Calculated properties

## amorphous InGaZnO$_4$ cooled from the melt at 270 K/ps, O atom (bonded to 1 Ga and 2 Zn; to 2 Ga and 2 Zn without the defect; 3.41 Å from the defect) at an O vacancy holding two H (charge +2; as one H on metal and a hydroxyl; the missing O was bonded to 1 In, 1 Ga and 2 Zn; nearest metals Ga at 1.8 Å, In at 2.1 Å, Zn at 2.4 Å, Zn at 2.5 Å and In at 3.5 Å)
HSE06 on r2SCAN geometries results
remark: such values missed their lab check; a learned potential made the glass
¹⁷O quadrupolar coupling constant C_Q: -4.49 MHz